First-principles data

With r2SCAN ΔSCF, we obtain for an O atom (neighbours Zn at 1.84 Å (which has 4 O), Zn at 1.91 Å (4 O), In at 2.03 Å (5 O); 2.3 Å from the defect) at an O vacancy holding one H (charge -1; as H on metal; the missing O was bonded to 2 In and 1 Zn; nearest metals In at 1.8 Å, In at 1.8 Å, Zn at 2.0 Å, Ga at 3.0 Å and Ga at 3.4 Å) in a-InGaZnO₄ (cooling rate 3 K/ps) (remark: not checked against measurements; a learned potential made the glass; metals trap two of the electrons, and in HSE06 such forms are almost never as stable as charge +1; without the cell's charged background, about 0.2 eV higher per unit of positive charge) an O 1s XPS binding energy shift vs. the mean over O atoms in the defect-free film of -0.91 eV.

With ωB97X-D3(BJ), we obtain for gaseous WBr4⁺ (doublet, cation of: tungsten tetrabromide) a distance between the central W atom and a coordinating Br atom of 2.315 Å, a smallest ∠(Br–W–Br) of 108 degrees and a largest bromine–tungsten–bromine bond angle of 113 degrees.

Calculations on N-doped amorphous Ga-Zn-O (one N_O, Ga:Zn = 2:1) (O site with bonds to Ga (1.83, 1.94 Å) and Zn (2.09 Å) before defect formation, εF at the CBM, μ = ½E(N₂) and ½E(O₂)) with DD-PBE0 (remark: a learned potential made the glass; not checked against measurements, and a related check on crystals missed; a single hole may be bound too weakly; one site in one model) yield an E_form, charge state 0 of 4.90 eV.

Calculations on gaseous IrI(CO)3 (name: tricarbonyliodoiridium) with ωB97M-V//ωB97X-D3(BJ) (remark: not checked against measurements; probably a little low, as the bonds to iodine come out too short) yield an EA_v of 1.40 eV and a vertical detachment energy (VDE) of the anion of 2.28 eV.

Calculations on ZrCuGe (Pnma) (r2SCAN structure, axes b < a < c) with LAK yield a (ρ₀λ)_a, constant mean free path of 14.3 ×10⁻¹⁶ Ω m², a (ρ₀λ)_b, constant mean free path of 24.6 ×10⁻¹⁶ Ω m², a (ρ₀λ)_c, constant mean free path of 25.4 ×10⁻¹⁶ Ω m² and a resistivity times electron mean free path (same λ for all states, from the directional mean of the conductivity) of 20.0 ×10⁻¹⁶ Ω m².

Calculations on gaseous MoCl4Br (name: bromotetrachloromolybdenum) with binary-encounter-Bethe (BEB) theory on Hartree-Fock orbitals with an ωB97M-V threshold (remark: not checked against measurements; its ionization threshold is unsure; Hartree-Fock's electronic state may differ from DFT's) yield a 70 eV total electron ionisation (EI) cross-section of 19.2 Å², a 100 eV total electron ionisation (EI) cross-section of 18.5 Å², a 200 eV total electron ionisation (EI) cross-section of 14.5 Å², a 500 eV total electron ionisation (EI) cross-section of 8.39 Å² and a 1000 eV total electron ionisation (EI) cross-section of 5.05 Å².

With r2SCAN+rVV10, we obtain for the band of the bend of OH bonded to two Hf (the 2nd highest in wavenumber of 5 such; 2 modes per cell) at the reacting site after the step (O)2HfCl2* + H2O → (O)2HfCl(OH)* + HCl (earlier: HfCl4 binds at O-H and loses Cl as HCl, then the grafted group loses Cl as HCl to another O-H) on hydroxylated m-HfO₂(1̄11) (2.3 terminal OH and 2.3 μ-OH per nm²) (cell area 1.3 nm²) (remark: not checked against measurements; the product may have lower forms) an out-of-plane IR intensity per cell of 65 km/mol.

With BEEF-vdW on rescaled rev-vdW-DF2 geometries, we obtain for interstitial fluorine in the subsurface region of stepped Mo(321) (F areal density 1.8 nm⁻², energetically preferred site between 2.15 and 4.3 Å deep) (remark: the same calculation in rev-vdW-DF2 missed its lab check on pure metals) a F absorption energy relative to gas-phase HF − ½ H₂ (negative = exothermic) of 4.14 eV and a ΔE vs. F(ads) of 6.06 eV.

Calculations on the aqueous-phase deprotonation reaction [Ir(OH)₂(H₂O)₄]²⁺ → [Ir(OH)₃(H₂O)₃]⁺ + H⁺ with r2SCAN-D4/SMD//B3LYP-D4 with no outer waters and a literature proton hydration energy (remark: the same calculation in ωB97M-V/SMD missed its lab check; the method's mean absolute error on like measurements is 4.0 log units) yield a −log Ka at 25 °C of -3.0.

With rev-vdW-DF2, we obtain for the bond scission of adsorbed SiH₂Cl₂ that gives SiHCl₂* and H* on rhodium (111) (remark: this method missed its lab check; it probably has a faster way to split; no saddle was found on the path; a reactant or product has no intact minimum) a highest energy on the proposed pathway, relative to the vapour-phase reactant of -0.32 eV.

With LAK on r2SCAN geometries, we obtain for an In atom (bonded to 5 O; to 6 O without the defect; 2.47 Å from the defect) at an O vacancy (charge 0; the missing O was bonded to 1 In, 1 Ga and 1 Zn; nearest metals Zn at 1.5 Å, Ga at 1.6 Å, In at 2.5 Å, Ga at 3.1 Å and Ga at 3.1 Å) in amorphous In-Ga-Zn oxide (In:Ga:Zn = 1:3:2) (remark: such values missed their lab check, which had only other elements; a learned potential made the glass) a C_Q(¹¹⁵In) of -178 MHz.

Calculations on a technetium-for-gallium substitution in GaN (M_tot = 2 μ_B at q = +2, M_tot = 1 μ_B at q = +1) with DD-r2SCAN (remark: such barriers missed their lab check, and real ones can be far lower) yield a classical electron trapping barrier from configuration-coordinate potential energy curves, defect charge +2 before capture of 0.97 eV, an electron capture barrier from Marcus theory (initial charge state +2) of 0.84 eV, a classical hole capture barrier at charge +1 from the configuration coordinate diagram of 0.79 eV and a hole capture barrier from Marcus theory (initial charge state +1) of 0.74 eV.

Calculations on ZnO (P63mc) with Sb on 6.25% of the Zn sites (2.6×10²¹ cm⁻³) (periodic array of neutral dopants, at the undoped r2SCAN lattice, site symmetry 1, no spin-orbit coupling) with LAK on r2SCAN geometries (remark: the same calculation in HSE06 missed its lab check; another form is close in energy, and other methods may prefer it) yield an increase in the optical gap ΔEg,opt (undoped host, rigid bands, equal electron density) of 1.965 eV, an optical effective mass m*_opt from rigidly filling the undoped host's conduction band with as many electrons of 0.579 m₀ and a bare plasma frequency ωp of the pristine host under rigid-band n-type doping to the same carrier density of 2.51 eV.

Calculations on Ga substituting for Ag at the unstable stacking fault for 1/6[112̄] slip on (111) in Ag (Fm3̄m) with DFT (r2SCAN) yield a net atomic charge of Ga from Bader analysis, site nearest the fault plane of 0.25 e, a nearest-neighbor distance of Ga on the site nearest the fault plane of 2.802 Å, a QTAIM charge of Ga at a site remote from the fault of 0.25 e, a dNN(Ga) far from the fault of 2.886 Å and a relaxation volume Ω_rel in the bulk-like region distant from the fault of -1.4 Å^3.

Calculations on the reaction O-H* + Ru(EtCp)(dmpd) → O-Ru(dmpd)* + EtCpH (Ru(EtCp)(dmpd) = (2,4-dimethylpentadienyl)(ethylcyclopentadienyl)ruthenium) on beta-Si₃N₄ (0001) with 6.0 OH and 6.0 NH groups per nm² (1.50 nm² supercell) with HSE06-D3(BJ)//r2SCAN+rVV10 (remark: r2SCAN+rVV10 missed its lab check on barriers; the slab has a lower form) yield an ETS − EIS, with the adsorbed state as initial state (IS) of 1.89 eV and an apparent barrier (transition state vs. separated reactants) of 0.84 eV.

Calculations on B at a vacancy trap on the C sublattice of AlTi₂C (P6₃/mmc) (B coordinated by 6 Ti, vacancy formation energy included, B from B₂H₆ releasing H₂, removed C referenced to elemental C) with DFT (r2SCAN) (remark: not checked against measurements) yield an energy of solution ΔE_sol (ZPE not included) of 1.70 eV and a solution energy E_sol including zero-point energy of 1.38 eV.

With r2SCAN+rVV10, we obtain for a vacancy of P in free-standing monolayer phosphorene a favoured charge state q for EF in the middle of the gap of 0.00 e.

With DD-r2SCAN, we obtain for Ru on Al's site in wurtzite AlN (P63mc) (in its lowest form at each charge) (remark: not checked against measurements) a ΔV_rel (q = +1, EF = EV) of 3.5 Å^3, a relaxation volume (charge state +1, electron reservoir at the CBM) of 10.5 Å^3, a ∂E^f/∂ε_biax, (001) plane, tensile ε > 0, q = +1, EF = VBM of -20 meV/% and a formation energy change per unit tensile strain under [100] uniaxial stress, q = +1, EF at the valence band maximum of -7 meV/%.

Calculations on an O atom (bonded to 2 In and 1 Ga at 1.80 to 2.19 Å) in amorphous In-Ga-Zn oxide (In:Ga:Zn = 3:1:2) (defect-free, quenched sample 3) with HSE06 on r2SCAN geometries (remark: such values missed their lab check; a learned potential made the glass; the sign means little, as η is near 1) yield a C_Q (e²qQ/h) of ¹⁷O of 5.47 MHz.

With PBEsol ΔSCF on r2SCAN+rVV10 geometries, we obtain for a surface Si atom (bonded to 3 Si, and to Cl of the adsorbate; 0.3 Å below the adsorbate-free surface's top heavy atom) beside reacted BCl3 (split into BCl2 (on Si) and Cl (on Si)) on adsorbate-free Si(100) with buckled Si-Si dimers in a p(2×2) arrangement (areal coverage of 0.85 per square nanometer) (remark: its lab check passed, but had no case like this; other products may be lower) a Si 2p3/2 core-electron binding energy (CEBE) from the adsorbate-free substrate's vacuum level on a scale anchored to one measured line of 105.12 eV and a Si 2p3/2 BE shift from the substrate signal of 0.78 eV.

With BEEF-vdW on rescaled rev-vdW-DF2 geometries, we obtain for a single substitutional Ta impurity in the surface plane of Ti(0001) (remark: the same calculation in rev-vdW-DF2 missed its lab check on pure metals; magnetic, but relaxed without spin; reference state: magnetic, but relaxed without spin) an energy of the impurity at this site relative to the same kind of site 4.5 Å deep (negative means more stable here) of 0.15 eV.

Calculations on a Ga atom (bonded to 4 O; to 5 O without the defect; 2.19 Å from the defect) at an O vacancy (charge 0; the missing O was bonded to 3 In and 1 Ga; nearest metals In at 1.7 Å, In at 2.0 Å, Ga at 2.2 Å, In at 2.7 Å and Ga at 3.3 Å) in amorphous indium gallium oxide with an atomic In:Ga ratio of 2:1 with HSE06 on r2SCAN geometries (remark: such values missed their lab check; a learned potential made the glass; includes a lasting rearrangement of the glass; the sign means little, as η is near 1) yield a ⁷¹Ga C_Q of -11.2 MHz.

With ωB97X-D3(BJ), we obtain for the gas-phase reaction HfCp2Cl2 + HOSiH2OSiH2OH → Hf(OSiH2OSiH2OH)Cp2Cl + HCl (path: proton relay through the neighboring OH; second reactant: a molecular model of a pair of neighbouring silanols; surface modeled: silica) an entropy of the singlet transition state relative to the separated reactants at 298 K and 1 bar of -222.6 J/(mol K) and a zero-point energy of the singlet transition state relative to the separated reactants of -8.0 kJ mol⁻¹.

With rev-vdW-DF2//r2SCAN+rVV10, we obtain for the reaction [C4H10O2Si]H* + HfCl4 → [C4H10O2Si]HfCl3* + HCl at a full inhibitor layer of butyltrihydroxysilane (bound by Si(nBu)(OH)3 + H* → SiC4H11O2* + H2O; 2.8 per nm²) on amorphous SiO₂ with 4.1×10¹⁴ OH/cm² (1.45 nm² supercell) (remark: not checked against measurements; one patch of a glass that a learned potential made; the slab has a lower form) an apparent barrier (transition state vs. separated reactants) of -0.63 eV, an ETS − EIS, with the adsorbed state as initial state (IS) of 0.72 eV, a ΔE_rxn (separated reactants → adsorbed products) of -0.79 eV and a reaction energy from the separated reactants to the separated products of -0.44 eV.

With transition-state theory on optB88-vdW//r2SCAN+rVV10, we obtain for H2O adsorbed on a full inhibitor layer of hexafluoroacetylacetone (enol) (bound by Hhfac → C5HO2F6* + ½ H2; 2.5 per nm²) on bare Ru(0001) (1.57 nm² cell) (remark: r2SCAN+rVV10 missed its lab check on layers' densities and losses; includes a rearrangement of the surface) an Arrhenius activation energy for molecular desorption (250 °C) of 0.68 eV, a base-10 logarithm of the rate constant for desorption of the intact molecule in s⁻¹ at 150 °C of 9.0, a base-10 logarithm of the rate constant for desorption of the intact molecule in s⁻¹ at 250 °C of 10.5, a base-10 logarithm of the rate constant for desorption of the intact molecule in s⁻¹ at 350 °C of 11.5 and a base-10 logarithm of the rate constant for desorption of the intact molecule in s⁻¹ at 450 °C of 12.3.

Calculations on layered hexagonal (held flat) AlN with Li on 4.17% of the cation sites and Ti on 8.33% of the cation sites (stress-free, one quasi-random Al42Ti4Li2N48 cell) with DFT (PBEsol) (remark: not checked against measurements) yield an a lattice parameter of 3.324 Å and a lattice constant c of 4.144 Å.

With LAK on r2SCAN geometries, we obtain for an O atom (bonded to 2 Ga and 2 Zn; 3.71 Å from the defect) at an O vacancy (charge +2; the missing O was bonded to 1 Ga and 2 Zn; nearest metals Zn at 2.5 Å, Zn at 2.5 Å, Ga at 2.9 Å, Ga at 3.1 Å and Ga at 3.4 Å) in amorphous gallium zinc oxide with an atomic Ga:Zn ratio of 1:2 (remark: such values missed their lab check; a learned potential made the glass; includes a lasting rearrangement of the glass; the sign means little, as η is near 1) a C_Q (e²qQ/h) of ¹⁷O of 2.66 MHz.

Calculations on δ-Al₃Pd₂ with rev-vdW-DF2 yield a closest Al–Al separation of 2.869 Å, a shortest Al-Pd interatomic distance of 2.529 Å and a closest Pd–Pd separation of 2.943 Å.

Calculations on monolayer WSe₂ capped with one MoSSe layer (Se-Mo-S, S facing up) in AbA BaB stacking order (atomic planes listed from the bottom, A/B/C for anions, layers strained to share one in-plane unit cell) with r2SCAN+rVV10 (remark: not checked against measurements) yield a vdW gap d_vdW (atomic plane to atomic plane) of 3.279 Å, a potential step (top vacuum minus bottom vacuum) of -763.0 mV, a rigid-layer shear mode frequency of 17.0 cm-1, an ω_LBM (rigid layers) of 29.2 cm-1 and an electron transfer from the bottom layer to the top layer of 0.93 ×10¹² cm⁻².

With rev-vdW-DF2//r2SCAN+rVV10, we obtain for the reaction O-H* + Hf(NMe2)4 → O-Hf(NMe2)3* + HNMe2 (Hf(NMe2)4 = tetrakis(dimethylamido)hafnium) at a full inhibitor layer of acetylacetone (enol) (bound by Hacac + OH* → C5H7O2* + H2O; 3.0 per nm²) on hydroxylated m-ZrO₂(1̄11) with 4.5 bridging OH/nm² (1.33 nm² supercell) (remark: not checked against measurements; a higher saddle may lie on the way; an unconfirmed saddle) an apparent barrier (transition state vs. separated reactants) of 2.28 eV, an ETS − EIS, with the adsorbed state as initial state (IS) of 2.78 eV and a TS energy on the inhibited surface relative to that on the uninhibited surface, each at its best site of 4.16 eV.

Calculations on the removal of one surface atom as Cu(g) on Cu(110) slab, initially bare, with F surface coverage of 2.8 atoms per square nanometre (0.72 nm² surface cell) with RPBE//r2SCAN+rVV10 (remark: not checked against measurements; an upper bound) yield a minimum removal energy over the sites sampled, any ligands coming from the surface of 3.43 eV.

Calculations on the initial uptake of HfCl4 after the inhibitor aniline (100 Pa; a layer with a one-molecule gap in each cell wherever it stays) on bare Pt(111) vs. a-SiO₂ (4.1 OH/nm²) (at 10 Pa precursor) with transition-state theory on r2SCAN+rVV10 (no better than guessing on published processes) (remark: this method missed its lab check on sticking probabilities; first steps on ideal surfaces, not a film's selectivity; one patch of a glass that a learned potential made; the slab has a lower form; this approach missed its lab check on selectivity) yield a log10 of the uptake rate ratio of Pt(111) to SiO₂ at 150 °C of 0.0.